DFT results

Crystal & Symmetry & System & Functional & Remark & a_iso(¹¹⁹Sn) [MHz] & Anisotropic ¹¹⁹Sn hyperfine coupling constant b (A∥ = a + 2b) [MHz] \\
\hline
rutile SnO2 & P42/mnm, tetragonal & missing Sn atom, charge -3, spin 1/2, about C1 symmetry, nucleus: Sn with 6 O at 2.06 to 2.07 Å, 3.56 Å from the atom with the most spin & DD-PBE0 on HSE06 geometries & the isotropic part lacks core polarization & 23.4 & -0.88 \\